{"formula": "bare α-quartz SiO2(0001), closed by siloxane bridges", "case": "etch step (*O)3SiF + HF(g) + NH3(g) → (*O)2SiF2 + *OH + NH3(g) (HF breaking the Si-O back bond, with NH3 as the proton's relay; once the site has reacted with 1 HF), 1.44 nm² cell", "xc": "rev-vdW-DF2//r²SCAN+rVV10", "remark": "not checked against measurements", "pre-reaction coadsorption energy of the two molecules (negative values indicate binding) [eV]": -0.98, "ΣE(isolated products) − ΣE(isolated reactants) [eV]": -0.26, "energy of reaction for the most favourable site examined, with reactants and products at infinite separation [eV]": -0.34, "E(adsorbed products) − E(separated reactants) [eV]": -0.81, "desorption energy E_des of the volatile product [eV]": 0.55}
{"formula": "NH2/NH-terminated β-Si3N4(10-10) (4.5 NH2/nm², 4.5 NH/nm²)", "case": "etch step (*N)3Si(NH2) + HF(g) + HF(g) → (*N)3SiF + HF(g) + NH3(g) (HF replacing NH2, with a second HF as the proton's relay), computational cell spanning 1.32 nm² in the surface plane", "xc": "r²SCAN+rVV10", "remark": "not checked against measurements; a proton is already shared or passed in the adsorbed state", "pre-reaction coadsorption energy of the two molecules (negative values indicate binding) [eV]": -1.98}